formula	symmetry	case	method	remark	energy of formation [eV]
MoSiC2	P6_3mc, hexagonal	neutral Mo monovacancy, 32-site supercell, all Δμ = 0 relative to the elemental phases	PET-OMat-S (machine-learned potential)	-	2.65
Mo2SSe3	P3m1, trigonal	neutral S antisite on the Se site (site 1 of 3), 24-site supercell, all Δμ = 0 relative to the elemental phases	DFT-LDA	doubtful: it includes the strain energy of another functional's geometry	-0.51
SnGeSi2O8	C2, monoclinic	neutral O monovacancy (site 3 of 4), 24-site supercell, all Δμ = 0 relative to the elemental phases	PBEsol+D3	doubtful: it includes the strain energy of another functional's geometry	3.87
Hf5C3N2	R-3m	neutral C vacancy (site 2 of 2), 30-atom cell, from the pure elements	GGA-PBE	doubtful: it relaxed to a cell whose proportions differ from the given one's by over 8%	1.35